Calculated properties

r²SCAN on HSE06 geometries gives Ti on Hf's site next to a vacancy of O in monoclinic HfO2 (space group P21/c) (charge -1, spin 1/2, on the O site with 3 Hf at a mean 2.08 Å, about C1 symmetry) an integrated spin density summed over all Hf sites of -0.11 electrons, an integrated spin density summed over all O sites of 0.07 electrons and an integrated spin density summed over all Ti sites of 1.03 electrons. PBEsol on HSE06 geometries predicts that a native O interstitial in ordered Hf<sub>0.5</sub>Zr<sub>0.5</sub>O<sub>2</sub> (space group Pc) (polar o-phase, (001) planes stacked Hf/Zr/Hf/Zr, q = -1, spin state S = 1/2, local symmetry ~C1) (remark: this charge is never the stable one) has an integrated spin density summed over all Hf sites of 0.02 electrons, an integrated spin density summed over all O sites of 0.99 electrons and an integrated spin density summed over all Zr sites of -0.01 electrons.